Computed values

DFT-PBEsol gives VNF [Cmmm, #65] (at the lattice parameters of NbNF) a calculated Eg of 0.0 eV.